a (100)-oriented VPd5 surface (Cmmm, no. 65) (5.8 Å film) was studied in r²SCAN, where its work function φ equals 4.78 eV.
Within WC, a (100)-oriented AgSbS2 surface (P4mm, no. 99) (8.2 Å film) (remark: doubtful: it includes the strain energy of another functional's geometry) is found to have a surface energy σ of 0.25 J/m^2.
Within r²SCAN, a (110)-oriented Mn2NiAl3 surface (P4/mmm, no. 123) (7.8 Å film) is found to have a surface energy σ of 1.73 J/m^2.
The (001) surface of ZrNiSi2 (Cmcm) (3.8 Å film) was studied in GGA-PBEsol, where its work function φ equals 4.64 eV.
Within GGA-PBEsol, a (11-20)-oriented RaCd2P2 surface (P-3m1, no. 164) (4.4 Å film) is found to have a surface energy σ of 0.60 J/m^2.
Within PBEsol+DMFT, A15 Fe (Pm-3n, no. 223) is found to have a max. long-lived d moment (PM state) of 1.862 Bohr magnetons and a maximum short-time (τ = 0) d-shell moment of 2.413 Bohr magnetons.
A neutral In vacancy in AgInS2 (R3m) (28-atom cell, from the pure elements) was studied in LDA (remark: doubtful: it includes the strain energy of another functional's geometry), where its formation energy E_f equals 3.68 eV.
Within PET-OMat-S (machine-learned potential), Ti4CoZn3 (P4/mmm, no. 123) is found to have a ΔHf of -0.24 eV atom⁻¹.